DFT results

At the DD-PBE0 on HSE06 geometries level, Ba on Hf's site next to W on Hf's site in monoclinic HfO2 (P21/c) (charge +1, spin 1/2, about C1 symmetry, nucleus: Hf with 7 O at 2.00 to 2.79 Å, 2.79 Å from the atom with the most spin) (remark: a lower, rearranged state exists; the isotropic part lacks core polarization) shows a ¹⁷⁷Hf Fermi contact hyperfine interaction of -13.9 MHz and a ¹⁷⁷Hf anisotropic hyperfine parameter b (A∥ = a + 2b) of 0.31 MHz.